Simulation summary

NaCl-type ScAs was studied in PBEsol, where its DOS within ~0.2 eV of EF equals 0.138 states/eV per atom, its orientationally averaged unscreened plasma frequency equals 3.159 eV and its ρ × λ (directional average) equals 36.82 10⁻¹⁶ Ω m².